First-principles data

Within GGA-PBEsol, AlGaIn2S6 in C2/c is found to have a directionally averaged hole effective mass (harmonic mean) of 1.917 m0, a polycrystalline shear modulus in the Voigt-Reuss-Hill approximation of 17.02 GPa, an E_Hill of 43.41 GPa, a ν (Hill average) of 0.276 and a polycrystalline P-wave velocity of 3.787 km s⁻¹.
Within MS1, the Mo_V defect in V2Ti2GeSi in P4mm (1 in 8) is found to have an average DOS within approximately ±0.4 eV of the Fermi level of 0.540 states/eV per atom.
Within r2SCAN+rVV10, Ni substituting for Ag in AgInSe2 in R-3m (1 in 7) is found to have a ΔE_sub of 0.29 eV.
RuPt5Ag4Cu4 in P1 was studied in GGA-PBEsol, where its theoretical Eg equals 0.00 eV.
LaRuCoB2 in I-4m2 was studied in rSCAN, where its average DOS within approximately ±0.4 eV of the Fermi level equals 0.420 states/eV per atom.
Within HSE12s, the (101) surface of Ta5Cu4Ge4 in I4/m (3.4 Å film) is found to have a work function Φ of 4.26 eV.
MoTiSiGe in Pmm2 was studied in vdW-DF3-opt1, where its average DOS within approximately ±0.4 eV of the Fermi level equals 0.661 states/eV per atom.
The Pb_Sn defect in SnZn2Se4 in I-4 (1 in 5) was studied in B3LYP, where its theoretical largest Eg near the Fermi energy equals 1.694 eV and its theoretical energy gap between occupied and unoccupied states equals 1.694 eV.
Within PBEsol+DMFT, a (100)-oriented surface of Al2Co3B2 in Cmmm (4.4 Å film) is found to have a largest persistent d-electron local moment in the paramagnet of 1.005 Bohr magnetons, an instantaneous d-shell moment (maximum over sites) of 1.594 Bohr magnetons and a quasiparticle mass renormalisation of 2.127.
A (010)-oriented surface of Al5GaMn4 in C2/m (7.9 Å film) was studied in WC (remark: doubtful: it includes the strain energy of another functional's geometry), where its E_surf equals 1.90 J m⁻².
A (11-20)-oriented surface of GaPd2Ba in R-3m (4.4 Å film) was studied in HSE (remark: doubtful: it includes the strain energy of another functional's geometry), where its E_surf equals 0.83 J m⁻².
Within HSE, a (110)-oriented surface of Zn4Au5Ge in P4/mmm (9.1 Å film) is found to have a theoretical Eg of 0.00 eV.
Zn6AgZr2 in P6/mmm was studied in GGA-PBEsol, where its volume per atom equals 16.0 Å^3/atom.
Ti substituting for Rh in CuRhSnSe4 in Imma (1 in 4) was studied in r²SCAN (remark: doubtful: the moment doesn't fit the electron count, so bands are partly filled on this k-mesh), where its total spin moment ms of the cell equals 0.888 Bohr magnetons and its largest local magnetic moment (spin contribution) equals 0.682 Bohr magnetons.
A thin film exposing the (010) face of AgCaGe2 (about 8 Å thick (on the ordered crystal's own axes)) was studied in HSE, where its theoretical Eg equals 0.00 eV.
Within r2SCAN+rVV10, Sc substituting for Mo (next to 4 S and 2 Se) in Mo3ReS4Se4 in Imm2 (1 in 6) (remark: doubtful: the average over energy may be far from the value at the Fermi level itself, and can even change the other way) is found to have an average DOS within approximately ±0.4 eV of the Fermi level of 0.200 states/eV per atom.
Within vdW-DF-cx, the F_C defect (next to 3 Hf and 3 Zr) in Zr3Hf2C2N3 in R3m (1 in 8) (remark: doubtful: it includes the strain energy of another functional's geometry) is found to have a ΔE_sub of -1.80 eV.
Within HSE, the Sr_La defect in AlCo4La in P-6m2 (1 in 6) (remark: doubtful: the cell isn't fully relaxed) is found to have an average DOS within approximately ±0.4 eV of the Fermi level of 0.414 states/eV per atom, a spin polarization around the Fermi energy of -7.51 %, a total spin moment ms of the cell of 41.13 Bohr magnetons and a largest local magnetic moment (spin contribution) of 2.028 Bohr magnetons.
Within rMS-RPBEl, a (100)-oriented surface of Cd2SSe in Pmmn (3.9 Å film) (remark: doubtful: it includes the strain energy of another functional's geometry) is found to have an E_surf of 0.24 J m⁻².
Within rVV10, the v_F^{0} defect (site 2 of 2) in RhInF6 in C2/m (32-atom cell) is found to have a total spin moment ms of the cell of 1 Bohr magnetons and a largest local magnetic moment (spin contribution) of 0.667 Bohr magnetons.
Within GGA-PBEsol, the Pd_Hf^{0} defect (20-fold site) in Al7Pd2Hf3 in C2/m (36-atom cell) (remark: doubtful: it relaxed to a cell whose proportions differ from the given one's by over 8%) is found to have an average DOS within approximately ±0.4 eV of the Fermi level of 0.392 states/eV per atom.
Within LDA (VWN), a (001)-oriented surface of manganese disilicide (MnSi2) in I4/mmm (11.0 Å film) is found to have a net magnetization of 0.11 μB/atom.
A (100)-oriented surface of Ga2IrRuLa in I-4m2 (4.4 Å film) was studied in GGA-PBEsol, where its E_surf equals 1.60 J m⁻².
Within LDA, PbSr2S3 in C2/c is found to have a directionally averaged hole effective mass (harmonic mean) of 1.014 m0.
Within r²SCAN, Ge substituting for P (site 4 of 5) in In4Al4P5Sb3 in Pm (1 in 10) is found to have a unit-cell edge length a of 8.456 Å, a unit cell dimension b of 4.122 Å, a length of lattice vector c of 12.65 Å, a mean distance between the dopant and its 4 nearest neighbours of 2.531 Å and a volume change per atom of 0.405 %.
Within GGA-PBEsol, the (101) surface of Sc5Si3 in I4/mcm (4.8 Å film) is found to have a work function Φ of 3.36 eV.
Within GGA-PBEsol, a (010)-oriented surface of GaInPAs in Pmm2 (10.2 Å film) is found to have an IP of 4.87 eV.
Within Stillinger-Weber (force field), Zn2Hg2CdSe5 in R3m is found to have a polycrystalline shear modulus in the Voigt-Reuss-Hill approximation of 24.32 GPa, an E_Hill of 64.02 GPa, a second-order elastic constant C11 of 100.8 GPa, a second-order elastic constant C12 of 44.01 GPa, a second-order elastic constant C13 of 36.72 GPa and a second-order elastic constant C33 of 88.11 GPa.
Within r²SCAN, a (11-20)-oriented surface of Al2Ni3PdHf2 in P3m1 (10.2 Å film) is found to have a mean nearest-neighbour (NN) spacing of 2.474 Å, a slab thickness between the outermost nuclei of 8.337 Å and a shortest interatomic distance of 2.382 Å.
Within r2SCAN+D3(BJ), Ga3In3S2Te4 in Cm is found to have a unit-cell edge length a of 18.83 Å, a unit cell dimension b of 4.008 Å and a length of lattice vector c of 10.32 Å.
The v_Se^{0} defect (next to 3 Mo) in a sheet of Mo2NbSe6 (27-atom cell) was studied in HSE06+SOC (remark: doubtful), where its IP equals 5.69 eV.
Within HSE, the Cd_Sb defect in AuLaSb in P63/mmc (1 in 12) is found to have a ΔE_sub of 1.71 eV.